According to a mean-field microkinetic model on rev-vdW-DF2 (worse than guessing on published processes), a three-step thermal ALD cycle Ru(cymene)(chd) → O2 → H2 depositing Ru on Ru(10-15) (doses: 10 Pa for 2 s then 100 Pa for 10 s then 100 Pa for 10 s, with 5 s purges, chd: 1,3-cyclohexadiene, cymene: p-cymene) (remark: this model missed its lab check; every site acts as a step edge in the model; the precursor already loosens a ligand as it lands; the model has no sink for the precursor's carbon, so any that stays limits growth; no sign that the precursor is stable; the precursor may go on decomposing, so the real window may end far lower; the film may be impure; by-products leave only because the model's crowding weakens their binding; the window has gaps; near this end, growth that counts as self-limited may still rise with the dose) has an upper bound of the ALD temperature window, 50–400 °C scan of 400 °C.

According to a mean-field microkinetic model on rev-vdW-DF2 (worse than guessing on published processes), the (EtCp)Ir(CHD)/O3 thermal ALD process for Ir on Ir(100) (doses: 10 Pa for 2 s then 100 Pa for 10 s, with 5 s purges, chd: 1,3-cyclohexadiene) (remark: this model missed its lab check; the model has no sink for the precursor's carbon, so any that stays limits growth; no sign that the precursor is stable; rests on which adsorbates are assumed to crowd each other; the precursor may go on decomposing, so the real window may end far lower; the film may be impure; by-products leave only because the model's crowding weakens their binding; near this end, the outcome rests on a by-product's vapour pressure, which is very unsure) has an upper bound of the ALD temperature window, 50–400 °C scan of 350 °C.